Simulation summary

interstitial H near the HfO2/Ga-terminated GaAs(001) interface, 4.4 Å into the amorphous HfO2 from interface 2, the lower cation-terminated (001) face of GaAs against HfO2, bonded to 1 O at charge +1, bonded to 2 Hf at charge -1; HSE06 (remark: one site in one model; one charge is only metastable; includes a wider rearrangement of the stack; this method missed its lab check); transition level above valence band of GaAs (+1/-1): 1.75 eV; transition level below conduction band of GaAs (+1/-1): -0.50 eV; transition level above valence band of amorphous HfO2 (+1/-1): 3.92 eV; transition level below conduction band of amorphous HfO2 (+1/-1): 1.64 eV
interstitial H near the interface of pseudomorphic Al0.25Ga0.75As on GaAs(001), 2.8 Å into the Al0.25Ga0.75As from interface 1, bonded to 1 As + 1 Ga at charge +1, bonded to 1 Al at charge -1; HSE06 (remark: one site in one model; a metastable level; its depth differs with its charge; this method missed its lab check); transition level above valence band of GaAs (+1/0): 1.21 eV; transition level below conduction band of GaAs (+1/0): 0.04 eV; transition level above valence band of Al0.25Ga0.75As (+1/0): 1.35 eV; transition level below conduction band of Al0.25Ga0.75As (+1/0): 0.23 eV
As vacancy near the heterointerface of In0.5Ga0.5P grown pseudomorphically on GaAs(001), 2.1 Å into the GaAs from interface 1, at a site bonded to 4 Ga; HSE06 (remark: one site in one model; the defect moves or rebonds away from this site; not converged with the cell's size; this method missed its lab check); transition level above valence band of GaAs (-1/-3): 1.03 eV; transition level below conduction band of GaAs (-1/-3): 0.21 eV; transition level above valence band of In0.5Ga0.5P (-1/-3): 1.39 eV; transition level below conduction band of In0.5Ga0.5P (-1/-3): 0.37 eV
As dangling bond (backed by two Ga) with S in place of the As near the interface of Al2O3 on As-terminated GaAs(001), 0.7 Å into the GaAs from interface 1, the upper As-terminated (001) face of GaAs against Al2O3; HISS (remark: one site in one model; a metastable level in HSE06; the carrier is trapped on other atoms nearby; the same calculation in HSE06 missed its lab check); transition level above valence band of GaAs (+1/0): 0.05 eV